Compound  Space group  Case  Method  Remark  Result
melt-quenched amorphous InGaZnO$_{4}$ (quench rate 3 K/ps)  -  O atom (bonded to 1 In and 2 Ga; 2.55 Å from the defect) at an O vacancy holding two H (charge 0; as two H on metals; the missing O was bonded to 2 In, 1 Ga and 1 Zn; nearest metals Ga at 1.7 Å, Zn at 2.0 Å, In at 2.2 Å, In at 2.6 Å and Zn at 3.3 Å)  DFT (r2SCAN)  not checked against measurements; a learned potential made the glass; with the core hole its sign may differ  initial-state chemical shift of the O 1s binding energy from its mean in the defect-free film -0.24 eV; O 1s binding energy shift in the initial-state approximation, relative to the same atom without the defect -0.07 eV
m-hafnium oxide  -  copper on the hafnium site, charge -1, spin 1, about C1 symmetry, nucleus: Hf with 7 O at 2.03 to 2.26 Å, 3.79 Å from the atom with the most spin  hybrid DFT (HSE06)  the ground state is unsure  spin density integrated over the atom's Voronoi cell 0.006 electrons; net s-electron spin within the atom's projector augmented-wave sphere 0.001 electrons; p-orbital spin population in the atom's PAW sphere 0.001 electrons; integrated d spin density inside the atomic PAW sphere 0.006 electrons
perovskite SmAlO3  -  stress-free, space group Pnma, pseudocubic axes a ≤ b ≤ c, single domain at 0 K and fixed strain  r²SCAN+rVV10 with PBEsol's Born charges and ε∞  -  lowest principal static k-value 18.4; principal static dielectric constant ε$_{2}$ (ε$_{1}$ ≤ ε$_{2}$ ≤ ε$_{3}$) 18.6; highest principal value of the static permittivity tensor 22.1
reaction Al(CH3CH(CH2)CH3)2I* → Al(CH3CH(CH2)CH3)I* + CH3CH(CH2)CH3* on Al-terminated θ-CuAl2(001)  -  -  harmonic transition-state theory on rev-vdW-DF2  this method missed its lab check on barriers; an earlier saddle may be higher; no saddle was found on the path  log10 of the forward rate constant in s⁻¹ at 200 °C 9.8; log10 of the forward rate constant in s⁻¹ at 300 °C 10.5; log10 of the forward rate constant in s⁻¹ at 400 °C 11.0; log10 of the site-normalized backward rate constant in s⁻¹ at unit coverages, 300 °C 9.4; log10 of the reactive sticking coefficient at 300 °C 0.0
electron-impact ion-pair formation from gas-phase VI$_{2}$ giving VI⁺ and I⁻  -  -  r²SCAN-D4//ωB97X-D3(BJ)  not checked against measurements  minimum energy thermochemically required for the reaction at 0 K 7.57 eV
hydrogen-terminated germanium (100)-(2×1) with one hydrogen atom at each end of every dimer  -  band of the skeletal bend at Ge bonded to three Ge and N (mixed with the torsion of CH3 bonded to N; motion of the slab's own bonds; one mode per cell) at the reacting site after the step Ge-H* + SiMe3(NMe2) → Ge-NMe2* + SiHMe3, cell area 1.3 nm²  r²SCAN+rVV10  the product may have lower forms  harmonic wavenumber 310 cm-1; harmonic frequency ω of the deuterated analog (D for H) 282 cm-1
adsorbed CH$_{3}$N on Al/Sc-terminated Al$_{3}$Sc(111)  -  -  rev-vdW-DF2  -  closest C(ads)–Sc(surf) contact 2.63 Å; closest H(ads)–Sc(surf) contact 2.26 Å; closest N(ads)–Al(surf) contact 1.91 Å; closest N(ads)–Sc(surf) contact 2.13 Å; longest C–H bond in the adsorbed species 1.14 Å; d(C–N) in the adsorbate 1.46 Å
a bilayer of H-MoSTe (S-Mo-Te from the bottom) on MoSe2 in AbA CaC stacking  -  sites lettered from the bottom, anions in capitals, strained to a common lattice  rev-vdW-DF2  not checked against measurements  theoretical electronic band gap 0.35 eV
the gas-phase reaction Zn(NEt2)2 + H2S → Zn(NEt2)(SH) + HNEt2  -  -  CCSD(T)//PBE0-D3(BJ)  not checked against measurements; the reactants first form a complex; the barrier from the reactants' complex may be much higher  single-step enthalpy of the transition state relative to separated reactants at 298 K -5.3 kJ mol⁻¹
Ta (tantalum)  Im-3m  substitutional zinc atom  r²SCAN + defect scattering theory  -  residual resistivity per atomic percent in the dilute limit 5.12 μΩ cm per at.%
short-circuited Pt(111)/wurtzite Al$_{0.67}$Sc$_{0.33}$N(0001)/Pt(111) capacitor  -  8 cation monolayers, chemically ordered with zigzag rows of the minor cation, single-domain state, abrupt contacts to fcc Pt strained onto the film  PBEsol in Quantum ESPRESSO on r²SCAN+rVV10 geometries  the same calculation in HSE06 missed its lab check  Schottky barrier for electrons Φ$_{Bn}$ (P away from the contact) 1.56 eV; electron barrier height for polarization directed toward the interface 1.89 eV; hole Schottky barrier height with polarization pointing away from the interface 1.30 eV; depth of the valence-band maximum below the electrode Fermi level (P toward the interface) 0.98 eV
α-quartz silica  -  vanadium on the silicon site, charge +1, atom: O with 1 Si at 1.68 Å and 1 V at 1.70 Å, 1.7 Å from the defect  DFT (r2SCAN)  -  net Bader charge on O in the ground state -1.19 e; Bader charge difference Δq of O (defective minus pristine crystal) 0.43 e